First-principles data

We ran HSE06 on Pb2Sn3HgS6 in Cm (remark: doubtful) and found that its hole conductivity effective mass (directional harmonic mean) is 0.567 m0. When pseudocubic P4Si3 in P-43m is calculated with r2SCAN, the hole conductivity effective mass (directional harmonic mean) is 0.314 m0. We ran LDA on CsTlPb2Cl6 in R3 (remark: doubtful: it relaxed to a cell whose proportions differ from the given one's by over 8%) and found that its hole conductivity effective mass (directional harmonic mean) is 0.713 m0, its elastic modulus C11 is 44.48 GPa, its elastic modulus C12 is 34.27 GPa, its elastic modulus C13 is 18.78 GPa and its elastic modulus C33 is 13.09 GPa. When trigonal AsGa6N5 in P31m is calculated with GAM, the hole conductivity effective mass (directional harmonic mean) is 0.305 m0. When Cu3TaS3Se in R3m is calculated with TASK, the hole conductivity effective mass (directional harmonic mean) is 0.832 m0. When monoclinic Al3Bi3Cd2Te3Zn in Cm is calculated with r2SCAN, the hole conductivity effective mass (directional harmonic mean) is 0.078 m0, the highest Γ-point phonon frequency of the simulation cell is 297.1 1/cm and the excess enthalpy over a mechanical mixture of R3m CdAlBiTe and R3m ZnAlBiTe is -0.992 meV atom⁻¹. When monoclinic Al2S2Se in Cc is calculated with PBEsol, the hole conductivity effective mass (directional harmonic mean) is 1.450 m0, the shear modulus (VRH average) is 21.64 GPa, the Hill Young's modulus E_H is 52.68 GPa, the VRH Poisson's ratio is 0.217 and the aggregate compressional wave velocity V_P is 4.548 km s⁻¹. We ran PBEsol on orthorhombic F4GaLi in Cmmm and found that its hole conductivity effective mass (directional harmonic mean) is 3.151 m0, its shear modulus (VRH average) is 34.69 GPa, its Hill Young's modulus E_H is 87.07 GPa, its VRH Poisson's ratio is 0.255 and its aggregate compressional wave velocity V_P is 5.148 km s⁻¹. When Au2CdI4 in I-42m is calculated with r²SCAN+rVV10, the hole conductivity effective mass (directional harmonic mean) is 0.403 m0. When tetragonal As2Ca2KRb in P4mm is calculated with r2SCAN, the hole conductivity effective mass (directional harmonic mean) is 1.173 m0. We ran r2SCAN on Cs3RbAuBr3 in Amm2 (remark: doubtful) and found that its hole conductivity effective mass (directional harmonic mean) is 3.426 m0. We ran rev-vdW-DF2 on Zr2TiS3H3I3 in Cm and found that its hole conductivity effective mass (directional harmonic mean) is 1.354 m0. When tetragonal CdMg2O5Zn2 in I-4m2 is calculated with r²SCAN+D3(BJ), the hole conductivity effective mass (directional harmonic mean) is 1.076 m0. We ran r2SCAN on tetragonal gallium vanadate in I-4 (remark: doubtful: two programs disagree under PBEsol) and found that its hole conductivity effective mass (directional harmonic mean) is 5.197 m0. We ran r2SCAN on Cs4KCuO2Te in P4/mmm (remark: doubtful) and found that its hole conductivity effective mass (directional harmonic mean) is 2.378 m0. When K3Pr2YS6 in C2/m is calculated with HSE06, the hole conductivity effective mass (directional harmonic mean) is 0.612 m0 and the maximum local spin moment is 1.974 Bohr magnetons.